{"formula": "gas-phase dissociative ionization e⁻ + Sc(OMe) → Sc + OCH3⁺ (rearranged) + 2 e⁻", "xc": "B2GP-PLYP-D3(BJ)//ωB97X-D3(BJ)", "remark": "not checked against measurements; spin-contaminated", "thermochemical threshold energy at 0 K [eV]": 11.69}
{"formula": "gaseous Rh(CO)2", "case": "name: dicarbonylrhodium", "xc": "B2GP-PLYP-D3(BJ)//ωB97X-D3(BJ)", "remark": "not checked against measurements", "vertical ionization energy [eV]": 8.44, "vertical electron affinity [eV]": 1.91, "adiabatic electron affinity [eV]": 2.53, "anion vertical detachment energy [eV]": 2.84}